Computed values

[HSE06] orthorhombic bismuth gallium oxide Bi2Ga4O9(001) surface in Pbam, No. 55, half a layer of Bi2O2 termination above 2 O, from the bulk band edges: E_vac − E_CBM = 1.65 eV
[HSE06] monoclinic ordered BeSnAs0.5P1.5(100) surface in C2, No. 5, half a layer of AsP termination above BeSn, from the bulk band edges: E_vac − E_CBM = 4.10 eV
[r2SCAN] Sr3Sn2O7 in Cmcm, (001) surface, ending in half a plane of O over Sr3Sn2O3, from the bulk band edges: E_vac − E_CBM = 3.56 eV
[HSE06] Ca2(Se2O5)(SeO3) in P-1, (010) surface, ending in O over O, Se and Se, from the bulk band edges: E_vac − E_CBM = 2.35 eV
[r2SCAN+rVV10] orthorhombic bismuth indium sulfide BiInS3(103) surface in Pnma, No. 62, BiS termination above S, 3 S, InS and BiIn, from the bulk band edges: E_vac − E_CBM = 3.89 eV
[r2SCAN] monoclinic K4(H6TeO6)(P4O12)·2H2O(11-1) surface in C2/c, No. 15, HO (out of KHO) termination above half a layer of H, O, H (out of HOP), HO (out of HO3), O (out of KH2O), TeO (out of TeO2), KH2 (out of KH2O), HO3, OP (out of HOP) and O, from the bulk band edges: E_vac − E_CBM = 2.46 eV
[r2SCAN] Bi2O2S in Pnnm, (110) surface, ending in Bi over O, from the bulk band edges: E_vac − E_CBM = 3.50 eV
[HSE06] monoclinic cadmium zinc sulfide CdZn2S3(33-1) surface in Cc, No. 9, CdZn2S3 termination above CdZn2S3, from the bulk band edges: E_vac − E_CBM = 3.91 eV
[r2SCAN+U] tetragonal barium chromium oxide Ba3CrO5(112) surface in I4/mcm, No. 140, half a layer of Ba termination above O, from the bulk band edges: E_vac − E_CBM = 0.09 eV
[HSE06] Ge7Si9 in Pm, (001) surface, ending in 4 Ge over 4 Si, from the bulk band edges: E_vac − E_CBM = 4.10 eV
[r2SCAN+rVV10] NH4AsO2 in P21/c, (10-1) surface, ending in HAs over HO2, from the bulk band edges: E_vac − E_CBM = 1.23 eV
[HSE06] rhombohedral vanadium iron aluminum silicide VFe4AlSi2(10-11) surface in R-3m, No. 166, Al termination above Fe, from the bulk band edges: E_vac − E_CBM = 2.40 eV